Calculated properties

When Al3LaO7Sr in Cmm2 is calculated with r²SCAN, the mean Bader basin volume (Sr) is 16.9 Å³, the mean Bader basin volume (La) is 18.8 Å³, the mean Bader basin volume (Al) is 3.5 Å³ and the mean Bader basin volume (O) is 16.7 Å³.
When SrMg2In4Al in R-3m is calculated with r²SCAN, the interband ε2 (3 eV) is 11 and the interband ε2 (5 eV) is 1.9.
When MgS4Ti2 in C2 is calculated with r²SCAN, the volume is 18.3 Å³/atom.
When C15H8Br2N2 in P-1 is calculated with r2SCAN+rVV10 shifted to the HSE06 gap, the onset of direct absorption at 1 per μm is 3.35 eV, the theoretical onset above band gap is 0.10 eV, the onset of direct absorption at 10 per μm is 4.23 eV, the direct absorption at 589 nm is 0.00 per μm and the efficiency of an ideal solar cell 0.5 μm thick by direct absorption is 1.8 %.
When Ni4Sc5Zr in P4/mmm is calculated with r²SCAN, the bulk modulus is 101 GPa.
When YRh2Ga in Fm-3m is calculated with r²SCAN, the interband ε2 (3 eV) is 13 and the interband ε2 (5 eV) is 8.4.
We ran r²SCAN on OZr2 in P-31m and found that its volume is 15.9 Å³/atom.
We ran r2SCAN+rVV10 on CoSn3Te in P21 and found that its shear modulus is 33.0 GPa, its Young's modulus is 84.5 GPa, its Poisson ratio is 0.28, its density is 7.41 g/cm³, its hydrostatic bulk modulus is 64.1 GPa and its universal anisotropy index is 0.47.
We ran r²SCAN on Cu2GaPt in Pmmn and found that its colour CIELAB (L*) is 82, its colour CIELAB (a*) is -1, its colour CIELAB (b*) is 7 and its colour CIELAB (C*) is 7.
We ran r2SCAN+rVV10 on LiTe2TlZn in C2/m and found that its mean Bader charge (Li) is 0.87 e, its mean Bader charge (Tl) is 0.51 e, its mean Bader charge (Zn) is 0.56 e and its mean Bader charge (Te) is -0.97 e.
We ran r2SCAN+U on Mn3O6V in Cmc21 and found that its mean Bader charge (Mn) is 1.65 e, its mean Bader charge (V) is 2.24 e and its mean Bader charge (O) is -1.20 e.
When C7H19Cl2IrOP2 in Pc is calculated with r2SCAN+rVV10, the mean Bader basin volume (Ir) is 17.0 Å³, the mean Bader basin volume (H) is 7.0 Å³, the mean Bader basin volume (C) is 12.2 Å³, the mean Bader basin volume (P) is 9.3 Å³, the mean Bader basin volume (O) is 20.5 Å³ and the mean Bader basin volume (Cl) is 31.5 Å³.